Calculated properties

Formula & Symmetry & Case & Theory & Remark & Result \\
\hline
hexagonal Laves phase YRu2(10-10) & - & d_slab = 13.5 Å & MS1 & doubtful: it includes the strain energy of another functional's geometry & surface energy 2.01 J/m2 \\
InGeO3(10-10) & P-31m, trigonal & d_slab = 4.6 Å & DFT-HSE06 & - & calculated band gap 2.31 eV \\
MgAgCl3 & R-3, rhombohedral & - & DFT-r2SCAN & - & mean electron mass 0.36 m_e \\
discandium trisulfide & Fddd, orthorhombic & Mo substitutional on Sc (site 1 of 2), 1 out of 16 & PBEsol+DMFT & - & largest lasting moment of a d shell in the paramagnet 2.555 μB; largest instantaneous moment of a d shell 2.866 μB \\